When Li₂MnS₄Si (I4̄, #82) is calculated with r2SCAN, with HSE06's ε∞, the maximum thickness-extensional electromechanical coupling k_t² is 0.9 %, the maximum longitudinal piezoelectric voltage coefficient is 69.8 mV m/N, the maximum energy harvesting figure of merit e31,f²/ε is 0.9 GPa and the k²_max (thickness-shear mode) is 2.5 %.
When LiNbO3-type ZnSnO3 (R3c) is calculated with r2SCAN meta-GGA, the maximum thickness-extensional electromechanical coupling k_t² is 1.6 %, the maximum longitudinal piezoelectric coefficient d33 is 3.2 pC/N, the highest longitudinal piezoelectric stress constant is 0.86 C/m², the maximum e31,f is 0.64 C/m², the maximum longitudinal piezoelectric voltage coefficient is 22.9 mV m/N and the maximum energy harvesting figure of merit e31,f²/ε is 2.1 GPa.
When LaMoO3 (Pnma) is calculated with a symmetry test for piezoelectricity, the maximum thickness-extensional electromechanical coupling k_t² is 0.0 %, the maximum longitudinal piezoelectric coefficient d33 is 0.0 pC/N, the absolute c-axis piezoelectric strain coefficient d33 is 0.0 pC/N, the highest longitudinal piezoelectric stress constant is 0.00 C/m², the maximum e31,f is 0.00 C/m² and the maximum longitudinal piezoelectric voltage coefficient is 0.0 mV m/N.
When GaMg₂N₄Sb (Pc, #7) is calculated with r2SCAN meta-GGA, the maximum thickness-extensional electromechanical coupling k_t² is 6.7 %, the maximum longitudinal piezoelectric coefficient d33 is 7.2 pC/N, the highest longitudinal piezoelectric stress constant is 1.24 C/m², the maximum e31,f is 1.02 C/m², the maximum longitudinal piezoelectric voltage coefficient is 72.6 mV m/N and the maximum energy harvesting figure of merit e31,f²/ε is 11.2 GPa.
When the rubidium sodium chromium oxide RbNa₂CrO₄ (P2₁/m, #11) is calculated with a symmetry test for piezoelectricity, the maximum thickness-extensional electromechanical coupling k_t² is 0.0 %, the maximum longitudinal piezoelectric coefficient d33 is 0.0 pC/N, the absolute c-axis piezoelectric strain coefficient d33 is 0.0 pC/N, the highest longitudinal piezoelectric stress constant is 0.00 C/m², the maximum e31,f is 0.00 C/m² and the maximum longitudinal piezoelectric voltage coefficient is 0.0 mV m/N.
When CoGeNa₂O₄ (Pmn2₁, #31) is calculated with r2SCAN+U, with HSE06's ε∞, the maximum thickness-extensional electromechanical coupling k_t² is 12.1 %, the maximum longitudinal piezoelectric voltage coefficient is 212.5 mV m/N, the maximum energy harvesting figure of merit e31,f²/ε is 17.8 GPa and the k²_max (thickness-shear mode) is 21.0 %.
When Li₂O₆TeZr (R3, #146) is calculated with r2SCAN meta-GGA, the maximum thickness-extensional electromechanical coupling k_t² is 0.5 %, the maximum longitudinal piezoelectric coefficient d33 is 2.1 pC/N, the highest longitudinal piezoelectric stress constant is 0.45 C/m², the maximum e31,f is 0.85 C/m², the maximum longitudinal piezoelectric voltage coefficient is 13.4 mV m/N and the maximum energy harvesting figure of merit e31,f²/ε is 3.5 GPa.
When the scandium gallium oxide ScGaO₃ (P6₃cm, #185) is calculated with r2SCAN+rVV10, the maximum thickness-extensional electromechanical coupling k_t² is 0.6 %, the maximum longitudinal piezoelectric coefficient d33 is 2.12 pC/N, the highest longitudinal piezoelectric stress constant is 0.52 C/m², the maximum e31,f is 0.26 C/m², the maximum longitudinal piezoelectric voltage coefficient is 15.8 mV m/N and the maximum energy harvesting figure of merit e31,f²/ε is 0.5 GPa.
When Li2FeSiO4 (Pmn21) is calculated with r2SCAN+U, with HSE06's ε∞, the maximum thickness-extensional electromechanical coupling k_t² is 11.2 %, the maximum longitudinal piezoelectric voltage coefficient is 133.9 mV m/N, the maximum energy harvesting figure of merit e31,f²/ε is 15.4 GPa and the k²_max (thickness-shear mode) is 12.7 %.
When zinc-blende magnesium telluride is calculated with r2SCAN meta-GGA, the maximum thickness-extensional electromechanical coupling k_t² is 0.5 %, the maximum longitudinal piezoelectric coefficient d33 is 3.6 pC/N, the highest longitudinal piezoelectric stress constant is 0.14 C/m², the maximum e31,f is 0.12 C/m², the maximum longitudinal piezoelectric voltage coefficient is 55.6 mV m/N and the maximum energy harvesting figure of merit e31,f²/ε is 0.2 GPa.
When Y2CrO6 (I-42m) is calculated with r2SCAN meta-GGA, the maximum thickness-extensional electromechanical coupling k_t² is 3.2 %, the highest longitudinal piezoelectric stress constant is 0.80 C/m², the maximum e31,f is 2.09 C/m², the maximum longitudinal piezoelectric voltage coefficient is 245.3 mV m/N and the hydrostatic charge constant (dh) is 0.0 pC/N.
We ran r2SCAN meta-GGA on CuZn2InS4 (Pmn21) and found that its maximum thickness-extensional electromechanical coupling k_t² is 0.5 %, its maximum longitudinal piezoelectric coefficient d33 is 3.0 pC/N, its highest longitudinal piezoelectric stress constant is 0.26 C/m², its maximum e31,f is 0.28 C/m², its maximum longitudinal piezoelectric voltage coefficient is 34.0 mV m/N and its maximum energy harvesting figure of merit e31,f²/ε is 0.9 GPa.